Calculated properties

With r2SCAN+SOC, we obtain for In3Ga3Sb2P4 [Cm] (remark: doubtful: it includes the strain energy of another functional's geometry) an InGaP2–InGaSb2 mixing energy (Cm endmembers as reference) of 47.55 meV/atom.